DFT results

hydroxylated α-Al₂O₃(0001) surface with 15.3 bridging OH groups per nm², N atom (bonded to 3 C and Al) of intact adsorbed AlH3(NEtMe2), coverage 0.73 per nm² by PBEsol ΔSCF on r2SCAN+rVV10 geometries (remark: not checked against measurements) => core-level N 1s binding-energy shift (relative to N bonded to 3 C and Al in gaseous AlH3(NEtMe2)) -1.61 eV
Hf₀.₅Zr₀.₅O₂:Ce (Pca2₁, Ce on 12.5% of cation sites), (001) film at 0% biaxial strain, one quasi-random Hf14Zr14Ce4O64 cell, uniform polarization reversal with the polar and spacer layers swapping roles by DFT (LDA) (remark: not checked against measurements) => polarization reversal barrier 32.7 meV per formula unit, energy of the polarization-reversed state with respect to the starting state, for a fixed dopant arrangement 5.3 meV per formula unit, half the switched polarization along c 49.5 μC/cm²
bixbyite indium oxide, substitutional gold impurity at the indium site, charge +1, spin 1/2, on the In site with 6 O at a mean 2.18 Å, about Ci symmetry, nucleus: In with 6 O at 2.12 to 2.27 Å, 3.38 Å from the atom with the most spin, mean of 2 alike by hybrid DFT (HSE06) (remark: this charge is never the stable one; the sign means little, as η is near 1) => quadrupolar coupling constant CQ of ¹¹⁵In 83.7 MHz, EFG asymmetry (Vxx − Vyy)/Vzz 0.99
splitting of AlH₃(N(CH₃)₃)* into AlH₃* and N(CH₃)₃* on the Ir(111) surface precovered with 6.8 Cl per nm², 1.03 nm² cell by harmonic transition-state theory on RPBE//rev-vdW-DF2 (remark: an adsorbed state may be short-lived; it may split as it lands; only an estimate, as no saddle converged; may be too fast, as any rise to the separated fragments isn't counted) => log10 kf(200 °C) in s⁻¹ 2.0, log10 kf(300 °C) in s⁻¹ 4.3, log10 kf(400 °C) in s⁻¹ 5.8